compound; system; functional; remark; stable charge state across the a-In2O3 band gap [e]
tin substituting for indium together with added hydrogen near the amorphous HfO2/amorphous In2O3 interface; 0.3 Å from interface 1 on the amorphous In2O3 side; r2SCAN; "one site in one model; shallow levels aren't counted; its depth differs with its charge"; 2